Simulation summary

When La$_{2}$CuTiS$_{6}$ (Fm-3m, no. 225) is calculated with DFT (r2SCAN), the density of electronic states g(E) within roughly 0.2 eV on either side of the Fermi level is 0.298 states/eV per atom.
When alpha-Zr (P6$_{3}$/mmc, no. 194) is calculated with DFT (PBEsol), the density of electronic states g(E) within roughly 0.2 eV on either side of the Fermi level is 1.011 states/eV per atom.
When L12 Pd$_{3}$Fe (biaxially strained by +1.2% in the (001) plane) is calculated with DFT (PBE), the density of electronic states g(E) within roughly 0.2 eV on either side of the Fermi level is 0.922 states/eV per atom, the mean Fermi speed is 2.941 10⁵ m/s, the spin polarisation near the Fermi level is -50.22 %, the maximum local spin moment is 3.300 μB, the strain energy is 2.341 meV per atom and the average of the two in-plane principal stresses (tension taken as positive) is 2.109 GPa. As measured, unstrained Pd3Fe (Cu3Au type, Pm-3m) has an ordered moment of 2.73 μB (for Fe, 300 K, neutron diffraction and magnetization).
We ran DFT (r2SCAN) on VMoC$_{2}$ (P4/mmm, no. 123) (biaxially strained by +2.25% in the (110) plane) and found that its density of electronic states g(E) within roughly 0.2 eV on either side of the Fermi level is 0.574 states/eV per atom and its mean Fermi speed is 5.306 10⁵ m/s.
When EuTiO$_{3}$ (Pm-3m, no. 221) (biaxially strained by +2.4% in the (110) plane) is calculated with DFT (PBEsol) (remark: doubtful), the density of electronic states g(E) within roughly 0.2 eV on either side of the Fermi level is 0.776 states/eV per atom and the spin polarisation near the Fermi level is 74.11 %.
We ran DFT (PBEsol) on TiNbN$_{2}$ (P4/mmm, no. 123) ([110] axis strained uniaxially by +0.5%) and found that its density of electronic states g(E) within roughly 0.2 eV on either side of the Fermi level is 0.450 states/eV per atom and its mean Fermi speed is 8.130 10⁵ m/s.
We ran DFT (PBE) on ordered Hf$_{0.5}$Ti$_{0.5}$FeH (Amm2, no. 38) (biaxially strained by -1.6% in the (001) plane) and found that its density of electronic states g(E) within roughly 0.2 eV on either side of the Fermi level is 0.744 states/eV per atom, its spin polarisation near the Fermi level is -15.40 %, its strain energy is 5.398 meV per atom and its average of the two in-plane principal stresses (tension taken as positive) is -5.308 GPa.
We ran revPBE on PtSn$_{4}$ (Ccce, no. 68) and found that its density of electronic states g(E) within roughly 0.2 eV on either side of the Fermi level is 0.314 states/eV per atom.
We ran vdW-DF-cx on MoN (P6$_{3}$/mmc, no. 194) and found that its density of electronic states g(E) within roughly 0.2 eV on either side of the Fermi level is 0.395 states/eV per atom.
When ReCl6 (R-3) (-3% uniaxial strain along [0001], other dimensions held) is calculated with rev-vdW-DF2, the density of electronic states g(E) within roughly 0.2 eV on either side of the Fermi level is 0.608 states/eV per atom, the spin polarisation near the Fermi level is 65.20 %, the maximum local spin moment is 0.770 μB, the strain energy is 3.745 meV per atom and the uniaxial stress (+ tensile, − compressive) is -1.475 GPa.
We ran DFT (PBE) on HfVNb$_{2}$N$_{4}$ (P2/m, no. 10) and found that its density of electronic states g(E) within roughly 0.2 eV on either side of the Fermi level is 0.544 states/eV per atom.
When Ta$_{2}$Si$_{3}$C$_{3}$Sn$_{2}$ (R3m, no. 160) is calculated with rev-vdW-DF2, the density of electronic states g(E) within roughly 0.2 eV on either side of the Fermi level is 0.544 states/eV per atom.
When MgAgZnGe (F-43m, no. 216) is calculated with DFT (PBE), the density of electronic states g(E) within roughly 0.2 eV on either side of the Fermi level is 0.454 states/eV per atom and the mean Fermi speed is 9.924 10⁵ m/s.
We ran DFT (PBE) on Ba$_{2}$MnHgS$_{4}$ (P4/mmm, no. 123) (under +4.5% shear between [100] and [001]) and found that its density of electronic states g(E) within roughly 0.2 eV on either side of the Fermi level is 0.241 states/eV per atom, its spin polarisation near the Fermi level is -71.45 %, its maximum local spin moment is 3.657 μB, its strain energy is 0.615 meV per atom and its shear stress component is 0.151 GPa.
When NiCoO$_{2}$ (R-3m, no. 166) (with the lattice vectors of PtCoO$_{2}$) is calculated with vdW-DF (remark: doubtful), the density of electronic states g(E) within roughly 0.2 eV on either side of the Fermi level is 0.743 states/eV per atom and the spin polarisation near the Fermi level is -46.74 %.
When LiNbNCl (P-6m2, no. 187) (at a pressure of 12 GPa) is calculated with revTPSS, the density of electronic states g(E) within roughly 0.2 eV on either side of the Fermi level is 0.481 states/eV per atom.
We ran DFT (PBE) on V4ZnPbC2 (P-6m2) (on the lattice of Ti4ZnPbC2) and found that its density of electronic states g(E) within roughly 0.2 eV on either side of the Fermi level is 0.844 states/eV per atom.
We ran DFT (PBEsol) on Rh$_{2}$Sb (Fm-3m, no. 225) and found that its density of electronic states g(E) within roughly 0.2 eV on either side of the Fermi level is 0.419 states/eV per atom, its mean Fermi speed is 6.992 10⁵ m/s, its G$_{H}$ is 55.46 GPa, its E$_{VRH}$ is 150.8 GPa, its second-order elastic constant C$_{11}$ is 263.5 GPa and its second-order elastic constant C$_{12}$ is 136.9 GPa.
When Ni2ZnGe (Fm-3m) is calculated with DFT (r2SCAN), the density of electronic states g(E) within roughly 0.2 eV on either side of the Fermi level is 0.452 states/eV per atom, the mean Fermi speed is 6.742 10⁵ m/s, the G$_{H}$ is 41.17 GPa, the E$_{VRH}$ is 114.6 GPa, the second-order elastic constant C$_{11}$ is 193.2 GPa and the second-order elastic constant C$_{12}$ is 167.3 GPa.
We ran PBE+D3 on Se (C2/m) (at 1 GPa) (remark: doubtful) and found that its density of electronic states g(E) within roughly 0.2 eV on either side of the Fermi level is 0.252 states/eV per atom.
We ran DFT (r2SCAN) on Au$_{2}$O$_{2}$Se (I4/mmm, no. 139) (with the lattice vectors of Bi$_{2}$O$_{2}$Se) (remark: doubtful) and found that its density of electronic states g(E) within roughly 0.2 eV on either side of the Fermi level is 0.541 states/eV per atom.
When Ba$_{2}$TiTaO$_{6}$ (P4/mmm, no. 123) is calculated with DFT (r2SCAN), the density of electronic states g(E) within roughly 0.2 eV on either side of the Fermi level is 0.218 states/eV per atom, the spin polarisation near the Fermi level is 37.00 % and the maximum local spin moment is 0.405 μB.
We ran DFT (LDA) on Hf$_{4}$TiCN$_{4}$ (R3m, no. 160) and found that its density of electronic states g(E) within roughly 0.2 eV on either side of the Fermi level is 0.308 states/eV per atom.
When HfSnTe3S (Pm) (+4.5% shear strain between [010] and [100]) is calculated with PBE+D3(BJ) (remark: doubtful), the density of electronic states g(E) within roughly 0.2 eV on either side of the Fermi level is 0.266 states/eV per atom.
When AuAlPCl (R3m, no. 160) is calculated with DFT (PBE), the density of electronic states g(E) within roughly 0.2 eV on either side of the Fermi level is 0.237 states/eV per atom and the mean Fermi speed is 4.572 10⁵ m/s.
We ran rVV10 on PbTaCSn (R3m) and found that its density of electronic states g(E) within roughly 0.2 eV on either side of the Fermi level is 0.484 states/eV per atom and its mean Fermi speed is 6.416 10⁵ m/s.
We ran DFT (PBEsol) on MoPdGe (P-62m, no. 189) and found that its density of electronic states g(E) within roughly 0.2 eV on either side of the Fermi level is 0.873 states/eV per atom.
When L12 MnNi$_{3}$ is calculated with DFT (r2SCAN), the density of electronic states g(E) within roughly 0.2 eV on either side of the Fermi level is 0.475 states/eV per atom, the spin polarisation near the Fermi level is -30.08 % and the maximum local spin moment is 3.537 μB. When it is measured, the ordered moment is 3.2 μB (for Mn, ordered alloy).
We ran DFT (r2SCAN) on NbS (F-43m) and found that its density of electronic states g(E) within roughly 0.2 eV on either side of the Fermi level is 1.192 states/eV per atom, its mean Fermi speed is 4.065 10⁵ m/s and its relative energy vs. the P-6m2 polymorph is 632.4 meV per atom.
When La2TiRuO6 (P4/mmm) is calculated with PW91, the density of electronic states g(E) within roughly 0.2 eV on either side of the Fermi level is 0.250 states/eV per atom.
We ran PBE+D3(BJ) on SnPtSe$_{4}$ (C2/m, no. 12) and found that its density of electronic states g(E) within roughly 0.2 eV on either side of the Fermi level is 0.126 states/eV per atom.
When SrPbP (P-6m2, no. 187) is calculated with DFT (LDA), the density of electronic states g(E) within roughly 0.2 eV on either side of the Fermi level is 0.337 states/eV per atom and the mean Fermi speed is 6.516 10⁵ m/s.